First-principles data

Q: What does HSE06 on r2SCAN geometries give for a Zn atom (bonded to 4 O and 1 H; to 4 O without the defect; 2.24 Å from the defect) at interstitial H (charge -1; as H on metal; nearest metals Zn at 1.7 Å, Ga at 1.8 Å, Zn at 2.2 Å, Zn at 3.0 Å and Zn at 3.1 Å) in a-Ga-Zn-O (cation ratio Ga:Zn = 1:5) (remark: such values missed their lab check; a learned potential made the glass; usually not the lowest form at this charge; the sign means little, as η is near 1)?
A: The quadrupole coupling C_Q of ⁶⁷Zn is 18.8 MHz.

Q: What does r²SCAN give for a Zn atom (bonded to 4 O; to 5 O without the defect; 2.57 Å from the defect) at an O vacancy holding two H (charge 0; as two H on metals; the missing O was bonded to 1 In, 1 Ga and 2 Zn; nearest metals Ga at 1.8 Å, Zn at 2.1 Å, In at 2.4 Å, Zn at 2.6 Å and Ga at 3.3 Å) in amorphous oxide with a metal composition of In:Ga:Zn = 1:1:4 (remark: such values missed their lab check; a learned potential made the glass)?
A: The quadrupole coupling C_Q of ⁶⁷Zn is 20.4 MHz and the field-gradient asymmetry η is 0.21.

Task: estimate the LAK on r2SCAN geometries result for a Zn atom (with a share of the trapped electrons; neighbours O at 1.93, 2.00 and 2.12 Å; nearest metal Ga at 2.56 Å; 1.77 Å from the defect) at an O vacancy (charge 0; the missing O was bonded to 1 Ga and 2 Zn; nearest metals Ga at 1.5 Å, Zn at 1.8 Å, Zn at 2.1 Å, Ga at 2.8 Å and Ga at 3.3 Å) in a-Ga-Zn-O (cation ratio Ga:Zn = 1:1) (remark: such values missed their lab check; a learned potential made the glass).
Answer: quadrupole coupling C_Q of ⁶⁷Zn 21.0 MHz and field-gradient asymmetry η 0.64

Q: What does r²SCAN give for a Zn atom (bonded to 4 O at 1.84 to 2.24 Å) in a-Ga-Zn-O (cation ratio Ga:Zn = 1:2) (non-defective cell, melt-quench realization 7) (remark: such values missed their lab check; a learned potential made the glass)?
A: The quadrupole coupling C_Q of ⁶⁷Zn is 42.8 MHz and the field-gradient asymmetry η is 0.52.

Task: estimate the r²SCAN result for a Zn atom (bonded to 4 O; 3.82 Å from the defect) at interstitial H (charge +1; as a hydroxyl; nearest metals Zn at 2.4 Å, Zn at 2.5 Å, In at 2.6 Å, In at 2.9 Å and Zn at 2.9 Å) in a-In-Zn-O (cation ratio In:Zn = 1:3) (remark: such values missed their lab check; a learned potential made the glass; includes a lasting rearrangement of the glass).
Answer: quadrupole coupling C_Q of ⁶⁷Zn 20.3 MHz and field-gradient asymmetry η 0.35

Task: estimate the HSE06 on r2SCAN geometries result for a Zn atom (bonded to 4 O at 1.90 to 2.02 Å) (the higher in coupling of 2 such) in amorphous In-Ga-Zn oxide (In:Ga:Zn = 2:1:3) (defect-free, quenched sample 3) (remark: such values missed their lab check; a learned potential made the glass).
Answer: quadrupole coupling C_Q of ⁶⁷Zn 14.7 MHz

Q: What does r²SCAN give for a Zn atom (bonded to 4 O; 3.06 Å from the defect) at an O vacancy (charge 0; the missing O was bonded to 2 In and 2 Zn; nearest metals In at 1.8 Å, Zn at 1.8 Å, Zn at 2.5 Å, In at 2.7 Å and Zn at 3.1 Å) in amorphous In-Zn oxide (In:Zn = 1:2) (remark: such values missed their lab check; a learned potential made the glass; the sign means little, as η is near 1)?
A: The quadrupole coupling C_Q of ⁶⁷Zn is -16.0 MHz and the field-gradient asymmetry η is 0.97.

Q: What does HSE06 on r2SCAN geometries give for a Zn atom (bonded to 5 O; 3.13 Å from the defect) at interstitial H (charge -1; as H on metal; nearest metals In at 1.8 Å, Zn at 1.9 Å, Zn at 2.5 Å, Zn at 3.0 Å and Zn at 3.0 Å) in amorphous In-Ga-Zn oxide (In:Ga:Zn = 1:3:6) (remark: such values missed their lab check; a learned potential made the glass; usually not the lowest form at this charge)?
A: The quadrupole coupling C_Q of ⁶⁷Zn is 36.2 MHz.

Task: estimate the LAK on r2SCAN geometries result for a Zn atom (bonded to 4 O; 2.85 Å from the defect) at interstitial H (charge -1; as H on metal; nearest metals Zn at 1.7 Å, In at 1.9 Å, In at 2.8 Å, Zn at 2.8 Å and Zn at 2.9 Å) in a-In-Zn-O (cation ratio In:Zn = 1:5) (remark: such values missed their lab check; a learned potential made the glass; usually not the lowest form at this charge).
Answer: quadrupole coupling C_Q of ⁶⁷Zn -20.2 MHz

Q: What does LAK on r2SCAN geometries give for a Zn atom (bonded to 4 O; 2.63 Å from the defect) at interstitial H (charge -1; as a hydroxyl; nearest metals Zn at 2.6 Å, In at 2.7 Å, Ga at 2.8 Å, Zn at 2.8 Å and In at 2.8 Å) in amorphous oxide with a metal composition of In:Ga:Zn = 5:1:6 (remark: such values missed their lab check; a learned potential made the glass; it may ionize in a larger cell; metals trap two of the electrons, and in HSE06 such forms are almost never as stable as charge +1)?
A: The quadrupole coupling C_Q of ⁶⁷Zn is 16.9 MHz.

Task: estimate the r²SCAN result for a Zn atom (bonded to 4 O; 3.31 Å from the defect) at an O vacancy (charge 0; the missing O was bonded to 1 In and 2 Zn; nearest metals Zn at 1.6 Å, Zn at 1.6 Å, In at 2.1 Å, Zn at 2.8 Å and In at 3.0 Å) in amorphous oxide with a metal composition of In:Ga:Zn = 1:1:2 (remark: such values missed their lab check; a learned potential made the glass).
Answer: quadrupole coupling C_Q of ⁶⁷Zn -25.4 MHz and field-gradient asymmetry η 0.33

Q: What does LAK on r2SCAN geometries give for a Zn atom (bonded to 5 O; 3.23 Å from the defect) at interstitial H (charge +1; as a hydroxyl; nearest metals Ga at 2.4 Å, Zn at 2.6 Å, Ga at 2.6 Å, Zn at 3.1 Å and Ga at 3.1 Å) in amorphous Ga-Zn oxide (Ga:Zn = 5:1) (remark: such values missed their lab check; a learned potential made the glass; includes a lasting rearrangement of the glass)?
A: The quadrupole coupling C_Q of ⁶⁷Zn is -16.4 MHz.

Task: estimate the HSE06 on r2SCAN geometries result for a Zn atom (bonded to 4 O; 3.86 Å from the defect) at two interstitial H from a split H2 (charge 0; as one H on metal and a hydroxyl; the metals nearest to either H are Zn at 1.7 Å, In at 2.1 Å, Zn at 2.5 Å, Zn at 2.5 Å and In at 2.7 Å) in InGaZnO4 (amorphous, quench rate = 270 K/ps) (remark: such values missed their lab check; a learned potential made the glass).
Answer: quadrupole coupling C_Q of ⁶⁷Zn -26.8 MHz

Q: What does r²SCAN give for a Zn atom (bonded to 4 O at 1.92 to 2.03 Å) in amorphous In-Ga-Zn oxide (In:Ga:Zn = 1:2:1) (defect-free, quenched sample 8) (remark: such values missed their lab check; a learned potential made the glass; the sign means little, as η is near 1)?
A: The quadrupole coupling C_Q of ⁶⁷Zn is -17.2 MHz and the field-gradient asymmetry η is 0.94.